DFT results

| Formula | Symmetry | Functional | Result |
|---|---|---|---|
| LaMg5Pd2 | Immm | DFT-r2SCAN | average QTAIM atomic volume of La 25.9 Å3; average QTAIM atomic volume of Mg 11.2 Å3; average QTAIM atomic volume of Pd 47.4 Å3 |
| NaTcH₂Cl₈ | C2/m, monoclinic | r2SCAN+rVV10 | average QTAIM atomic volume of Na 9.3 Å3; average QTAIM atomic volume of Tc 11.7 Å3; average QTAIM atomic volume of H 3.8 Å3; average QTAIM atomic volume of Cl 29.7 Å3 |
| LaRuRhP₂ | I4̄m2, tetragonal | DFT-r2SCAN | average QTAIM atomic volume of La 21.9 Å3; average QTAIM atomic volume of Ru 16.1 Å3; average QTAIM atomic volume of Rh 16.2 Å3; average QTAIM atomic volume of P 17.6 Å3 |
| BaAg₆In₆ | Immm, orthorhombic | DFT-r2SCAN | average QTAIM atomic volume of Ba 26.2 Å3; average QTAIM atomic volume of Ag 20.4 Å3; average QTAIM atomic volume of In 23.0 Å3 |
| Li₅AlO₄ | Pbca, orthorhombic | DFT-r2SCAN | average QTAIM atomic volume of Li 3.0 Å3; average QTAIM atomic volume of Al 3.5 Å3; average QTAIM atomic volume of O 18.2 Å3 |
| UC10O2N2H10Cl4 | P-1 | r2SCAN+rVV10 | average QTAIM atomic volume of N 13.9 Å3; average QTAIM atomic volume of H 4.7 Å3; average QTAIM atomic volume of U 16.1 Å3; average QTAIM atomic volume of C 10.5 Å3; average QTAIM atomic volume of O 17.4 Å3; average QTAIM atomic volume of Cl 33.1 Å3 |
| NaBaP | P6̄2m, hexagonal | r2SCAN+rVV10 | average QTAIM atomic volume of Na 10.4 Å3; average QTAIM atomic volume of Ba 29.8 Å3; average QTAIM atomic volume of P 43.9 Å3 |
| YPtAu₂ | I4̄m2, tetragonal | DFT-r2SCAN | average QTAIM atomic volume of Y 13.1 Å3; average QTAIM atomic volume of Pt 21.0 Å3; average QTAIM atomic volume of Au 20.4 Å3 |